Computed values

crystal	symmetry	case	theory	result
alpha-GeSe	No. 62	La replacing Ge (La_{Ge})	r²SCAN+rVV10	distance from the La atom to its nearest neighbour, Se (charge +1) 2.99 Å; displacement of the La atom from the lattice site (charge +1) 0.64 Å
hexagonal CdSe	-	La replacing Cd (La_{Cd})	HSE06	distance from the La atom to its nearest neighbour, Se (charge +1) 2.86 Å; displacement of the La atom from the lattice site (charge +1) 0.46 Å
As₂Se₃	No. 12	La replacing As (La_{As}), on the 4i site with 3 Se neighbours at a mean 2.47 Å	DD-RSH-CAM	distance from the La atom to its nearest neighbour, Se (charge 0) 3.01 Å; displacement of the La atom from the lattice site (charge 0) 0.98 Å